Computed values

Mg4Te3S [Pmm2], interstitial Cu by r2SCAN+rVV10 → change in the cell's net magnetic moment due to a single copper interstitial 0.00 Bohr magnetons
orthorhombic Ni3Co7 [Amm2], Cu at an interstitial site by r2SCAN meta-GGA → change in the cell's net magnetic moment due to a single copper interstitial -0.15 Bohr magnetons